crystal	space group	case	theory	result
AsP	R-3m, No. 166	-	r2SCAN+rVV10	rms displacement at 298 K (As, c) 0.114 Å; rms displacement at 298 K (As, perpendicular to c) 0.089 Å; rms displacement at 298 K (P, c) 0.127 Å; rms displacement at 298 K (P, perpendicular to c) 0.083 Å
LaFeIrO<sub>6</sub>	P312, No. 149	-	r2SCAN+U	field gradient Vzz (Ir) 1.44 ×10²¹ V/m²; field gradient's asymmetry (Ir) 0.00; quadrupole coupling size (Ir) 28.4 MHz; highest NQR line (Ir) 14.2 MHz
Zr(C<sub>2</sub>O<sub>4</sub>)(OH)<sub>2</sub>	C2/c, No. 15	T = 300 K	r2SCAN	lattice thermal conductivity 6.1 W/(m K); isotopically pure lattice thermal conductivity 6.1 W/(m K); lattice thermal conductivity in 100 nm grains 4.5 W/(m K); lattice thermal diffusivity 2.7 mm²/s; heat capacity weighted anharmonic linewidth percent of frequency 1.8
Ra<sub>2</sub>BiF<sub>8</sub>	Imm2, No. 44	-	HSE06	computed band gap 1.47 eV